Simulation summary

formula, system, functional, remark, 2D electric polarization along the upward surface normal [pC/m]
monolayer GaInTe3 in the α-In2Se3 structure with atomic sequence Te–Ga–Te–In–Te from bottom to top, "polar start, lower cation fourfold and upper cation sixfold coordinated, relaxed", PBEsol in Quantum ESPRESSO on VASP's geometries, not checked against measurements, -7.92